formula  symmetry  method  remark  mixing energy relative to BeZnI4 and BeZnBr4 in the I222 structure [meV atom⁻¹]
ZnBeIBr3  P1, No. 1  LAK  doubtful: it includes the strain energy of another functional's geometry  3.311